Formula  Symmetry  System  Functional  Remark  Result
a-TiO$_{2}$ (4.1 OH/nm²)  -  reaction O-H* + SiMe2(NMe2)2 → O-SiMe2(NMe2)* + HNMe2 (SiMe2(NMe2)2 = bis(dimethylamino)dimethylsilane), 10 Pa gas pressure, 1.46 nm² cell  transition-state theory on HSE06-D3(BJ)//r2SCAN+rVV10  r2SCAN+rVV10 missed its lab check on sticking probabilities; one patch of a glass that a learned potential made; the saddle may be that of another motion  log10 of the net rate per site in s⁻¹, ignoring competing reactions (150 °C) 4.3; log10 of the net rate per site in s⁻¹, ignoring competing reactions (250 °C) 3.4; log10 of the net rate per site in s⁻¹, ignoring competing reactions (350 °C) 2.0; log10 of the net rate per site in s⁻¹, ignoring competing reactions (450 °C) 1.1
amorphous InGaZnO_x (In/Ga/Zn molar ratio 1/2/1)  -  18 Zn atoms, pristine, quenched model 2  r²SCAN  not checked against measurements; a learned potential made the glass  standard deviation over atoms of the initial-state Zn 1s shift 0.22 eV; lowest initial-state Zn 1s binding-energy shift (relative to their mean) -0.29 eV; highest initial-state Zn 1s binding-energy shift (relative to their mean) 0.48 eV
α-TeO$_{2}$  P4$_{1}$2$_{1}$2  H-on-O substitution  r2SCAN with HSE06 band edges  this method missed its lab check on levels  zero phonon line (hole capture at charge -1) 2.70 eV; relaxation energy (hole capture at charge -1) 1.06 eV; mean phonon energy (hole capture at charge -1) 61 meV; classical barrier to nonradiative capture (hole capture at charge -1) 0.63 eV; emission width at 300 K (hole capture at charge -1) 0.66 eV
BCl3 adsorbed on Si(110), with one H on each top Si atom  -  coverage 0.80 per nm², intact  ωB97M-V//r2SCAN+rVV10  not checked against measurements  adsorption energy (negative if bound) -0.34 eV